Computed values

## cobalt monoboride(210) surface [Pnma, #62]
PET-MAD results
machine learning force field (MLFF) energy of nondissociative H2 adsorption at MLFF-relaxed geometries: -0.59 eV